Formula & Symmetry & System & Functional & Remark & Result \\
\hline
Na2PdCl6 & R-3 & sheet, 1 layer & LDA & - & E$_{vac}$ − E$_{CBM}$ 6.12 eV \\
WMoGe$_{2}$ & P$\bar{6}$m2 & - & r2SCAN & - & V/N 15.8 Å³ per atom \\
Sc$_{2}$HfIn & P4/mmm & (110) surface plane, 4.6 Å film & LDA & - & work function Φ 3.28 eV \\
Co5Cu2 & R-3m & - & PBEsol & - & total magnetic moment per atom 1.13 μB per atom \\
Cu$_{2}$HgSiSe$_{2}$Te$_{2}$ & Fmm2 & neutral mercury-on-silicon antisite defect, 32-atom cell, from the pure elements & PBEsol & - & E$_{f}$ 0.80 eV \\
Mg4Au2In & R-3m & (10-11) surface, 4.0 Å film & HSE06 & doubtful & DOS within ~0.2 eV of E$_{F}$ 0.304 states/eV per atom \\
CrMn$_{2}$Ga & P4/mmm & (110) surface plane, 6.0 Å film & r2SCAN & doubtful & average nearest-neighbour interatomic distance 2.617 Å; distance between the top and bottom atomic planes of the slab 5.023 Å; minimum interatomic distance 2.541 Å \\
Ti$_{5}$Ta$_{3}$C$_{4}$ & Cm & neutral missing carbon atom (next to 1 Ta and 5 Ti), 24-atom cell, from the pure elements & mBEEF & doubtful: it includes the strain energy of another functional's geometry & E$_{f}$ 2.78 eV \\